Calculations on SrPd2GeSi (I4mm) with r²SCAN yield an absorptive part of the interband relative permittivity at 0.5 eV of 59, an absorptive part of the interband relative permittivity at 0.75 eV of 29, an absorptive part of the interband relative permittivity at 1 eV of 18, an absorptive part of the interband relative permittivity at 1.25 eV of 14, an absorptive part of the interband relative permittivity at 1.5 eV of 11 and an absorptive part of the interband relative permittivity at 2 eV of 9.0. Calculations on Cu2CdSiSe2S2 (Fmm2) with r²SCAN yield an average Bader volume of Cu of 14.5 Å^3, an average Bader volume of Cd of 20.1 Å^3, an average Bader volume of Si of 7.6 Å^3, an average Bader volume of Se of 28.9 Å^3 and an average Bader volume of S of 25.4 Å^3. Calculations on Y2TeO6 (P321) with r²SCAN shifted to the HSE06 gap yield a RI (long-wavelength limit) of 1.85, a high-frequency dielectric constant ε_∞ of 3.44, a 589 nm refractive index of 1.88, an optical birefringence (λ → ∞) of 0.010, a birefringence at a wavelength of 589 nm of 0.011 and an Abbe value of 49. With r²SCAN, we obtain for Y2Cu2Zn (Immm) an Y-4d N(E_F) per eV per Y atom of 1.09, a Cu-3d N(E_F) per eV per Cu atom of 0.084 and a Zn-3d N(E_F) per eV per Zn atom of 0.011. With r²SCAN shifted to the HSE06 gap+SOC, we obtain for Na2Tl2B10O17 (C2/c) a real part of the refractive index at 589 nm with the electric field 36° off the a axis of 1.63, a refractive index along the b axis at 589 nm of 1.68 and a refractive index n for 589 nm light polarised at 20° to the c axis of 1.69. Calculations on V12FeSi3 (Pmmm) with r²SCAN yield a fractional change in magnetic moment per fractional change in volume of 8.68 and a bulk modulus of 197 GPa. With r²SCAN, we obtain for Ca3CuGa3Ge2 (P-62m) (remark: metallic, and in good metals electrons carry most of the heat) a bulk modulus divided by modulus of rigidity of 1.36, a longitudinal speed of sound of 4.98 km s⁻¹, a v_t of 3.03 km s⁻¹, a v_m of 3.35 km s⁻¹, a Debye temperature (Θ_D) of 367 K and a minimum lattice thermal conductivity κ_min of 0.83 W m-1 K-1. Calculations on Mn2Rh6B (Fm-3m) with r²SCAN yield an unscreened Drude plasma energy of 4.06 eV, a −Re(ε)/Im(ε) at a wavelength of 633 nm of 0.56, a solar-weighted absorptance of an optically thick sample of 29 %, a luminous transmittance of a 10 nm thick film of 22 % and an average interband ε₂ between 800 and 2500 nm of 69. Calculations on Li14P2O3N6 (P-3) with r²SCAN yield a m_e* of 0.68 mₑ. Calculations on C28H40NiO2P2 (P-1) with r²SCAN+rVV10 yield a number of electrons in occupied 3p states per P atom of 2.7, an occupied P 3p band centre relative to the VBM of -4.15 eV, a number of electrons in occupied 2p states per O atom of 4.7 and an occupied O 2p band centre relative to the VBM of -4.50 eV. Calculations on Sr2InGa7 (P-4m2) with r²SCAN yield a cell volume per atom of 21.9 Å3/atom. With r²SCAN, we obtain for NbMoS3 (P21/m) an average interband ε₂ between 800 and 2500 nm of 13. With r²SCAN, we obtain for CaTaO2N (P21/c) a hole effective mass along b of 0.41 mₑ, an effective hole mass parallel to a of 0.52 mₑ and a m_h* (⊥ ab plane) of 11 mₑ. With HSE, we obtain for KLuGeS3 (P21/m) a calculated energy gap of 1.74 eV. Calculations on Y2FeCo (Amm2) with r²SCAN yield an average Bader volume of Y of 18.0 Å^3, an average Bader volume of Fe of 24.6 Å^3 and an average Bader volume of Co of 24.9 Å^3. With r²SCAN, we obtain for YCoNiSi2 (I-4m2) a cell volume per atom of 14.8 Å3/atom. Calculations on RbNiCoCl6 (P312) with r²SCAN+U+rVV10 shifted to the HSE06 gap yield a n_o(589 nm) of 1.95 and a real part of the refractive index for E ∥ c at 589 nm of 1.87. With r²SCAN, we obtain for Cd2Ge2AsP3 (C2) an electron density-of-states effective mass of 0.084 mₑ, a 300 K effective density of conduction-band states N_C of 6.2e+17 cm⁻³, a gap to the next-higher conduction band of 0.57 eV, a hole effective mass m_h* of 0.30 mₑ, a density of states effective mass of holes of 0.33 mₑ and a valence band effective density of states N_v at room temperature of 4.8e+18 cm⁻³. Calculations on Zr2PdPtAl2 (P-6m2) with r²SCAN yield a formation energy of -0.88 eV/atom. With r²SCAN, we obtain for Ta4W2Al3C3 (C2/c) an intraband plasma frequency of 3.86 eV, a Fermi-surface rms average of v_F of 5.13 ×10⁵ m/s, a ρ_0λ product of 18.4 ×10⁻¹⁶ Ω m², a minimum plasma frequency of 2.10 eV, a largest principal plasma frequency of 4.55 eV and a resistivity–mean free path product along the best axis of 13.9 ×10⁻¹⁶ Ω m². Calculations on Y6Mg23S (Fm-3m) with r²SCAN yield a bulk modulus B of 45 GPa. Calculations on C4H14ClErO9 (C2/c) with r²SCAN+rVV10 yield a m_e* of 8.80 mₑ. With r²SCAN, we obtain for Cs2GeTe3O12 (R-3m) an electron density-of-states effective mass of 0.28 mₑ, a 300 K effective density of conduction-band states N_C of 3.6e+18 cm⁻³, a gap to the next-higher conduction band of 4.30 eV, a hole effective mass m_h* of 3.0 mₑ, a density of states effective mass of holes of 7.6 mₑ and a valence band effective density of states N_v at room temperature of 5.3e+20 cm⁻³. Calculations on Cs3Sn2Cl7 (I4/mmm) with r²SCAN+rVV10 yield a splitting of the top two valence bands of 0.48 eV.